First-principles data

Calculations on the (11-20) MgHfAs2 surface (space group R3m) (slab thickness = 9.5 Å) with optB88-vdW yield a vacuum work function of 4.73 eV.

With r²SCAN+SOC, we obtain for substitutional Sb on the Bi site in Zr4Bi3 (space group I-43d) (1 out of 12) a substitutional energy of -0.96 eV.

Calculations on a neutral vacancy on the Sn sublattice (site 2 of 2) in Ni3Ag3Sn2 (space group Pmm2) (32 atoms/cell) with HSE06 yield a mean density of states in a window of roughly ±0.4 eV centred on EF of 0.400 states/eV per atom.

Calculations on substitutional Si on the O site (6-fold site) in orthorhombic KNbO3 (1 out of 18) with AK13 yield a M_tot per cell of 1.997 Bohr magnetons.

With HISS, we obtain for ordered GaP0.375As0.625 (space group P2) a calculated largest eigenvalue gap in the neighborhood of the Fermi level of 2.283 eV and a calculated energy gap between occupied and unoccupied states of 2.283 eV.

Calculations on Cu5AsSe6 (space group C2/m) with v2-sregTM yield a mean density of states in a window of roughly ±0.4 eV centred on EF of 0.487 states/eV per atom.

Calculations on Pb substituting for Mn in CsMnTe2 (space group P-1) (1 in 8) with r2SCAN (remark: doubtful: the moment doesn't fit the electron count, so bands are partly filled on this k-mesh) yield a M_tot per cell of 4.333 Bohr magnetons and a maximum atom-resolved spin moment of 4.174 Bohr magnetons.

Calculations on a sheet of InGeTe3 (space group R-3) (2 layers) with HSE06+D3 yield a VBM depth below vacuum of 5.68 eV.

Calculations on substitutional Ag on the Pd site (next to 8 Pd and 4 Ta) in TaPd7 (space group C2/m) (1 out of 28) with HSE06 yield a mean density of states in a window of roughly ±0.4 eV centred on EF of 0.308 states/eV per atom.

Calculations on the (100) Hf2NiSi2 surface (space group P4/mbm) (slab thickness = 6.1 Å) with HISS yield a VBM depth below vacuum of 3.96 eV.

With r2SCAN, we obtain for TaNb11 (space group Immm) a mean density of states in a window of roughly ±0.4 eV centred on EF of 1.378 states/eV per atom.

Calculations on substitutional Co on the Ir site in BaIrNiCu (space group R3m) (1 out of 8) with r2SCAN yield an a-axis length of 4.231 angstrom, a lattice parameter c of 16.23 angstrom, a doped-site bond distance d_avg, averaged over the 6 nearest neighbours of 2.423 angstrom and a ΔV/V (per-atom volumes) of -0.052 %.

Calculations on a neutral In vacancy (10-fold site) in Sr2Ag3In6 (space group P31m) (33-atom cell, from the pure elements) with MACE-MPA-0 (machine-learned potential) yield a defect formation energy of 0.82 eV.

Calculations on a neutral vacancy on the Sn sublattice (site 1 of 3) in ordered Sn0.1875Si0.8125 (space group Cm) (32 atoms/cell) with HSE06 yield a calculated energy gap between occupied and unoccupied states of 0.000 eV.

With r²SCAN+rVV10, we obtain for a neutral vacancy on the C sublattice (site 1 of 6) in TiTa4NbC6 (space group P3m1) (48-atom supercell, elemental reference states) (remark: doubtful) a defect formation energy of 1.03 eV.

With HSE06, we obtain for the (100) Fe2PdNi surface (space group I4/mmm) (slab thickness = 5.4 Å) (remark: doubtful: it includes the strain energy of another functional's geometry) a specific surface energy of 1.80 J/m2.

With HSE06, we obtain for NiCu3 (space group I4/mmm) a calculated bandgap of 0.00 eV. Measurements on Cu0.75Ni0.25 (alloy, Fm-3m) find a band gap of 0 eV (metallic, no gap).

With HSE06, we obtain for TaV2W3 (space group P4/mmm) (remark: doubtful: it includes the strain energy of another functional's geometry) a formation energy of -0.07 eV/atom.

Calculations on Sc substituting for Ti in TiNi2Si6 (space group P-3m1) (1 in 4) with MACE-MPA-0 (machine-learned potential) yield a substitutional energy of -0.11 eV.

With r2SCAN, we obtain for the (001) surface of W2Mo (space group Cmcm) (11.1 Å film) (remark: doubtful) a mean density of states in a window of roughly ±0.2 eV centred on EF of 0.621 states/eV per atom.

Calculations on VCu2 (space group I4/mmm) with r2SCAN yield an atomic volume of 12.0 A^3/atom.

Calculations on a neutral O interstitial in TiW (space group R3) (32-atom cell, W-rich) with HSE06 (remark: doubtful: it includes the strain energy of another functional's geometry) yield a defect formation energy of -2.76 eV.

With PBEsol, we obtain for TiNbMo2N4 (space group P-6m2) an atomic volume of 9.9 A^3/atom.

With r2SCAN, we obtain for LuCuCoAsP (space group C2221) an atomic volume of 14.8 A^3/atom.